First-principles data

ωB97X-D3(BJ) predicts that gaseous IrMe(CO)3⁻ (doublet, anion of: tricarbonyl(methyl)iridium) has a Hirshfeld charge on the Ir atom of -0.14 e, a Hirshfeld charge on the methyl ligand of -0.26 e, a least positive Hirshfeld charge on one carbonyl ligand of -0.21 e, a most positive Hirshfeld charge on one carbonyl ligand of -0.18 e, a Hirshfeld spin population on the Ir atom of 0.14 and a Hirshfeld spin population on the methyl ligand of 0.04.